Simulation summary

| compound | symmetry | functional | result |
|---|---|---|---|
| Y5Sc4 | P63/mcm | r²SCAN | unscreened Drude ħω_p 1.42 eV; smallest principal value of unscreened ħω_p 1.09 eV; lowest plasmon energy ħω_pl 12.44 eV; α_s (opaque sample) 44 %; visible light transmission (VLT) through a 10 nm film 24 %; bandwidth of hyperbolic dispersion 0.00 eV |
| ordered Sr0.9375Ca0.0625 | P4/mmm | r²SCAN | d_NN(Sr–Ca) 4.21 angstrom; first-neighbor distance r(Sr–Sr) 4.21 angstrom |
| BiCu2RuO6 | C2/c | r2SCAN+U | Cu quadrupolar coupling constant C_Q (absolute value) 75.9 MHz; highest nuclear quadrupole resonance frequency of copper 39.3 MHz; V_zz(Ru) 3.99 ×10²¹ V/m²; quadrupole asymmetry parameter for ruthenium 0.07; Ru quadrupolar coupling constant C_Q (absolute value) 44.4 MHz; highest nuclear quadrupole resonance frequency of ruthenium 13.3 MHz |
| Sr6Ca2Co3Fe5O24 | P2 | r2SCAN+U | Co 3d orbital occupancy per atom 6.8; normalized first moment of the occupied Co 3d projected density of states about E_F -5.11 eV; Fe 3d orbital occupancy per atom 5.6; normalized first moment of the occupied Fe 3d projected density of states about E_F -5.97 eV; O 2p orbital occupancy per atom 5.1; normalized first moment of the occupied O 2p projected density of states about E_F -2.68 eV |
| RbPtPaS3 | Cmcm | r2SCAN+rVV10 | distance to the convex hull 10 meV atom⁻¹; cohesion energy 5.35 eV atom⁻¹; mass density 6.97 g/cm3; heat of formation with spin-orbit effects included -1.503 eV atom⁻¹ |
| Sr3GeO5 | I4cm | r2SCAN+SOC | electronic band gap at the r2SCAN+SOC level 3.48 eV |
| Tl3Sc2CrTe6 | C2/m | r2SCAN+rVV10 | Tl 6s orbital occupancy per atom 1.9; normalized first moment of the occupied Tl 6s projected density of states about E_F -5.59 eV; Tl 6p orbital occupancy per atom 1.1; Sc 3d orbital occupancy per atom 1.7; normalized first moment of the occupied Sc 3d projected density of states about E_F -2.70 eV; Cr 3d orbital occupancy per atom 4.8 |
| Mn3RhPd12 | P4/mmm | r²SCAN | density of states at the Fermi energy 0.78 per eV per atom |